Compound & Theory & Remark & Cahill-Pohl minimum thermal conductivity at room temperature [W m-1 K-1] & Cahill-Pohl minimum thermal conductivity at high temperature [W m-1 K-1] & Longitudinal acoustic velocity [km/s] & Transverse sound velocity [km/s] \\
\hline
non-crystalline Ti$_{20.3}$Nb$_{7.9}$La$_{4.6}$O$_{67.2}$ & r2SCAN+rVV10 & a learned potential made the glass & 1.1 & 1.2 & 5.72 & 3.00 \\
non-crystalline germanium-arsenic-tellurium-selenium (22 at.% Ge, 19 at.% As, 28 at.% Te and 31 at.% Se) & r2SCAN+rVV10 & a learned potential made the glass; its conductivities tend to be high & 0.27 & 0.28 & 2.33 & 1.30 \\